Computed values

formula	case	functional	remark	core-level Cl 2p3/2 binding energy (from the vacuum level of the adsorbate-free surface, calibrated to one measured line) [eV]
amorphous HfO2 with 6.7 OH groups/nm²	Cl atom (bonded to Al; accepting an H bond from O; one of 2 alike) of intact adsorbed AlCl3, adsorption density 0.84 nm⁻²	HSE06 ΔSCF on r²SCAN+rVV10 geometries	its lab check passed, but had no case like this; one small patch, and a learned potential made the glass; a bond of the surface opens	204.14